DFT results

isolated slab with 6 metal-atom layers built from bulk P21/c Hf$_{0.5}$Zr$_{0.5}$O$_2$ in the (010) orientation, Hf and Zr in alternate planes, with 2 NH3 taken up on each face per 27 Å² cell by r2SCAN+rVV10 (remark: not checked against measurements; sensitive to the arrangement of H) -> average bond length of NH$_2$ bonded to 2 cations on the surface with the higher vacuum level 2.24 Å, average Bader charge q(NH$_2$) at sites with 2 nearest-neighbour cations on the face of higher vacuum level -0.60 e, mean bond length of NH$_3$ with 1 nearest-neighbour cation at the face of higher vacuum energy 2.46 Å, average net Bader charge of NH$_3$ with 1 cation neighbor at the higher-vacuum-level surface 0.05 e, mean M–(μ_2-O) bond distance on the face with the higher vacuum energy level 2.03 Å, mean QTAIM charge of O coordinated by 2 cations at the surface with the higher vacuum level -1.28 e
Y/Ta co-substituted Pca2₁ HfO$_2$ (Y on 3.12% of cation sites, Ta on 3.12% of cation sites), stress-free, one quasi-random Hf30YTaO64 cell, single domain, axis 1 the long one and 3 along the polarization as counted from fluorite by PBEsol (remark: not checked against measurements) -> d33 -2.0 pm/V, d31 -2.9 pm/V, d32 -1.8 pm/V, d15 -2.6 pm/V, d24 7.7 pm/V, clamped-film piezoelectric coefficient d33,f along c -3.53 pm/V
Si$_3$N$_4$ with an overlayer of SiO$_2$, Si atom (bonded to 2 O at 1.61 to 1.65 Å and 2 N at 1.71 to 1.73 Å; 0.8 Å into the amorphous SiO2 from the interface) in a stack by HSE06 ΔSCF (remark: atoms' shifts narrowly missed their lab check; one small model of the interface; the frozen core made Si's shifts 12% too large in test molecules; includes this model's interface dipole) -> E$_B$ − ⟨E$_B$⟩ for Si 2p (average taken inside the amorphous Si$_3$N$_4$) 0.95 eV
reaction Ru(C6H6)(chd)* → Ru(C6H6)* + chd* on Ru(0001) precovered with 5.0 O per nm², 1.59 nm² cell, chd: 1,3-cyclohexadiene by optB88-vdW//rev-vdW-DF2 (remark: the same calculation in rev-vdW-DF2 missed its lab check on clean surfaces' barriers; the path may rise further; any barrier to entering the layer is left out; only an estimate, as no saddle converged) -> E$_a$,app (from the gas-phase reactant) -0.41 eV
non-crystalline InGaZnO$_4$, O atom (bonded to 1 In and 2 Ga; 3.07 Å from the defect) at an O vacancy (charge +2; the missing O was bonded to 3 In and 1 Ga; nearest metals In at 2.1 Å, Ga at 2.3 Å, In at 2.5 Å, In at 3.0 Å and Ga at 3.3 Å) by LAK on r2SCAN geometries (remark: such values missed their lab check; a learned potential made the glass; includes a lasting rearrangement of the glass) -> nuclear quadrupole coupling constant C_Q of ¹⁷O 4.83 MHz
two-atom system of uncharged Sb and Xe in free space, lowest electronic state found, relative to the separate atoms by scalar-relativistic LDA (remark: not checked against measurements) -> interaction energy ΔE$_{int}$ at 0.8 Å 779.8 eV, interaction energy ΔE$_{int}$ at 0.9 Å 498.3 eV, interaction energy ΔE$_{int}$ at 1 Å 321.2 eV, interaction energy ΔE$_{int}$ at 1.1 Å 211.8 eV, interaction energy ΔE$_{int}$ at 1.2 Å 143.5 eV, interaction energy ΔE$_{int}$ at 1.3 Å 99.28 eV
an O vacancy near the interface of HfO2/SiO2 on Si(110), 0.3 Å into the amorphous SiO2 from interface 1, the upper (110) face of Si against SiO2, total charge 0, reaction: Si-Si + H2 → Si-H + H-Si by r2SCAN+rVV10 (remark: one path at one site in one model; not checked against measurements) -> initial-state energy on the reaction path, measured from the bare neutral site and isolated H$_2$ -0.09 eV, transition-state energy relative to the isolated neutral site and gas-phase H$_2$ 1.09 eV, final-state energy relative to the isolated neutral site and gas-phase H$_2$ -1.22 eV
reaction Rh(acac)(CO)2* + O* → Rh(CO)2* + CH3C(O)2CHC(CH3)O* on Rh(111) precovered with 5.1 O per nm², 1.57 nm² cell, acac: acetylacetonate by harmonic transition-state theory on optB88-vdW//rev-vdW-DF2 (remark: the same calculation in rev-vdW-DF2 missed its lab check on clean surfaces' barriers; the barrier may be too low, as DFT didn't follow the whole path; DFT didn't follow the whole path; may be too fast, as any rise to the separated fragments isn't counted) -> log10 of the forward reaction rate per site in s⁻¹ at unit coverages and 200 °C -4.7, log10 of the forward reaction rate per site in s⁻¹ at unit coverages and 300 °C -1.6, log10 of the forward reaction rate per site in s⁻¹ at unit coverages and 400 °C 0.7